Simulation summary

At the r²SCAN+SOC level, WTiSiC3 (P3m1) (remark: doubtful: it includes the strain energy of another functional's geometry) shows a heat of formation of 0.03 eV per atom.
According to BEEF-vdW, the (11-20) surface plane of ordered Hf0.5Ti0.5N (R-3m) (9.3 Å thin film) (remark: doubtful: it includes the strain energy of another functional's geometry) has a specific surface energy of 2.70 J/m2.
At the r²SCAN+SOC level, a neutral Cu vacancy in La2PdCuGe2 (P-6m2) (24-atom cell) shows a N(E) within ~0.4 eV of EF of 0.558 states/eV per atom.
At the r²SCAN+D3(BJ)-ATM level, Nb2Ru6B (niobium ruthenium boride) (Fm-3m) shows a calculated band gap Eg of 0.00 eV.
At the PBEsol level, the (100) surface plane of BeCdSe2 (beryllium cadmium selenide) (Pmn2_1) (7.8 Å thin film) shows a specific surface energy of 0.35 J/m2.
According to SevenNet-l3i5 (machine-learned potential), a neutral Co-on-Ru antisite (Co_Ru) in V-Ru-Co-Ni compound VRuCoNi (Pmmm) (32 atoms per supercell, pure elements as reference) has a formation energy E_f of -0.26 eV.
According to vdW-DF-cx, Ni-site Mn (Mn_Ni) (site 1 of 2) in Hf-Mo-Ni compound HfMoNi6 (P-6m2) (1 out of 18) (remark: doubtful: it includes the strain energy of another functional's geometry) has an energy of substitution of 0.54 eV.
According to HSE03+SOC, the (100) surface plane of Li2HgHF6 (C2/m) (11.2 Å thin film) (remark: doubtful: the gap is so narrow that the bands may be crossed or inverted) has a calculated minimum direct band gap of 0.058 eV.
At the MS0 level, a neutral vacant Cl site (Va_Cl) (4-fold site) in KNa2SbCl6 (R3) (30 atoms/cell) shows a total spin magnetic moment of the cell of 1 μB and a maximum spin magnetic moment on a single atom of 0.346 μB.
At the r²SCAN+rVV10 level, Te-site Bi (Bi_Te) (site 3 of 4) in Nb2MoSe2Te4 (P3m1) (1 out of 16) (remark: doubtful: the cells may differ in a second way, such as a distortion that only some of them made, so their differences needn't come from the stated change) shows a N(E) within ~0.4 eV of EF of 0.570 states/eV per atom.
At the PBEsol level, the (10-10) surface of CaSn2Te3 (P-3m1) (3.9 Å film) shows an ionization potential (IP) of 4.71 eV.
According to BEEF-vdW, the (001) surface plane of LiCdBO3 (P-1) (11.0 Å thin film) has a calculated band gap Eg of 2.79 eV.
At the SG4 level, the (0001) surface of CaMg3Cu3 (P63/m) (4.2 Å film) (remark: doubtful: it includes the strain energy of another functional's geometry) shows a specific surface energy of 0.95 J/m2.
At the PBEsol level, a neutral vacant Ca site (Va_Ca) in Ca-Co-In compound Ca2CoIn8 (P4/mmm) (33 atoms/cell) shows a N(E) within ~0.4 eV of EF of 0.491 states/eV per atom.
At the PBEsol level, a neutral vacant Ga site (Va_Ga) (site 2 of 3) in ordered In0.5Ga0.5P0.5As0.5 (Pm) (24 atoms/cell) shows a calculated gap between the highest occupied and lowest unoccupied levels of 0.000 eV.
According to PBEsol, Hf-site Zr (Zr_Hf) in Hf-Pd-Cu compound HfPd2Cu (Pmmn) (1 out of 8) has a N(E) within ~0.4 eV of EF of 0.410 states/eV per atom.
At the LDA level, SiSnBi (Cm) shows an average volume per atom of 24.3 Å3/atom.
At the HISS level, the (110) surface plane of In3NP2 (Cmc2_1) (7.7 Å thin film) shows a calculated minimum direct band gap of 2.198 eV.
At the PET-MAD-S 1.6 (machine-learned potential) level, a neutral As-on-Ta antisite (As_Ta) (next to 4 As, 1 Nb, 4 P and 2 Ta) in ordered Ta0.5Nb0.5As1.25P0.75 (Cm) (36 atoms per supercell, pure elements as reference) shows a formation energy E_f of 3.75 eV.
According to vdW-DF-cx, Mn-site Sc (Sc_Mn) in Heusler MnRu2Sb (1 out of 8) has a N(E) within ~0.4 eV of EF of 0.505 states/eV per atom, a DOS spin polarization near EF of 87.81 %, a total spin magnetic moment of the cell of 28.08 μB and a maximum spin magnetic moment on a single atom of 3.420 μB.
At the LDA level, NaMgSb (sodium magnesium antimonide) (P4/nmm) shows a heat of formation of -0.51 eV per atom.
According to r2SCAN, CuGaGe3 (copper gallium germanide) (P3_121) has a N(E) within ~0.4 eV of EF of 0.365 states/eV per atom.
At the vdW-DF-cx level, D022 TaAl3 (I4/mmm) shows a N(E) within ~0.4 eV of EF of 0.188 states/eV per atom.
According to HSE06, the (010) surface plane of Cu2NiO3 (copper nickel oxide) (Pmmn) (4.7 Å thin film) (remark: not the ground state; doubtful: it includes the strain energy of another functional's geometry) has a specific surface energy of 1.64 J/m2.